Simulation summary

[optB88-vdW//r²SCAN+rVV10] Si(100)-(2×1):OH,H (one pair per dimer, OH confined to one side of the dimer row), reaction O-H* + MoCl5 → O-MoCl4* + HCl, in-plane cell area 1.18 nm² (remark: not checked against measurements; other bonds change too): reaction energy to the adsorbed products, relative to the separated reactants = -1.17 eV, E(separated products) − E(separated reactants) = -0.82 eV, gaseous product desorption energy = 0.35 eV
[ωB97M-V//r²SCAN+rVV10] amorphous SiO2 with 4.1 OH per nm², reaction Mo(MeCp)(CO)2(NO) → Mo(MeCp)(CO)(NO)* + CO (Mo(MeCp)(CO)2(NO) = dicarbonyl(methylcyclopentadienyl)(nitrosyl)molybdenum) at a full inhibitor layer of bis(dimethylamino)dimethylsilane (bound by SiMe2(NMe2)2 + H* → SiC4H12N* + C2H7N; 2.1 per nm²), 1.45 nm² cell (remark: not checked against measurements; one patch of a glass that a learned potential made; the slab has a lower form): reaction energy to the adsorbed products, relative to the separated reactants = 0.84 eV